Calculated properties

| Formula | Space group | Case | Method | Result | expt. |
|---|---|---|---|---|---|
| RbNaF₂ | R3̄m | - | LAK | theoretical widest gap near the Fermi level 6.481 eV; theoretical gap between filled and empty levels 6.481 eV | - |
| BCT-zinc(II) oxide (100) surface | - | 11.0 Å film | GGA-PBEsol | electron affinity 4.71 eV | ZnO (P63mc): electron affinity 4.3 eV |
| monoclinic InGaO3 | C2/m | - | LDA | theoretical smallest direct gap 1.559 eV | band gap 3.3 eV (β-Ga2O3 type, approximate) |
| WMo₃S₄Se₄ | Pm | neutral sulfur monovacancy (site 4 of 4), 24-atom cell, from the pure elements | rev-vdW-DF2 | formation energy 3.41 eV | - |
| MgCdS₂ (112̄0) surface | R3m | 4.1 Å film | HSE06@PBE | theoretical band gap 3.78 eV | - |
| CaAl₂Ge₂ | P3̄m1 | - | revPBE+D3(BJ) | theoretical band gap 0.00 eV | - |
| CsRbPt₃S₄ (110) surface | Fmm2 | 5.5 Å film | GGA-PBE | theoretical smallest direct gap 0.282 eV | - |
| VCo₄Ni₃Si₄ | Pm | - | r²SCAN | density of states within about 0.4 eV of the Fermi level 0.780 states/eV per atom | - |